Sr2Pd (space group Pnma, #62) was studied in DFT (r2SCAN), where its density equals 4.77 g/cm³, its energy above competing phases equals 51 meV/atom, its cohesive energy equals 2.97 eV/atom and its states at Fermi level equals 0.38 per eV per atom. Cs2AgSbBr6 (space group P-3m1) (start: r²SCAN) was studied in GW (G0W0 from r²SCAN), where its calculated band gap equals 3.94 eV. Experiment gives Cs2AgSbBr6 (double perovskite, Fm-3m) a band gap of 1.64 eV (indirect). antiperovskite La3SnC was studied in DFT (r2SCAN), where its density equals 6.37 g/cm³, its energy above competing phases equals -19 meV/atom and its states at Fermi level equals 0.48 per eV per atom. Within r²SCAN with spin-orbit coupling, LiBTe2 (space group I-42d) is found to have a band gap with spin-orbit coupling in r2SCAN of 1.40 eV. TaOCl2 (space group C2/m, #12) was studied in hybrid DFT (HSE06), where its calculated least direct gap equals 1.93 eV and its calculated band gap with spin-orbit coupling equals 1.82 eV. ZnBr2 (space group R-3m, #166) was studied in r²SCAN+rVV10, where its magnetic moment equals 0.00 μB/atom. Na3TaO4 (space group C2/m) was studied in DFT (r2SCAN), where its volume equals 14.3 Å³/atom. scheelite-type SrZnF4 was studied in hybrid DFT (HSE06) (remark: without LO-TO splitting), where its highest zone-center phonon equals 473 cm-1.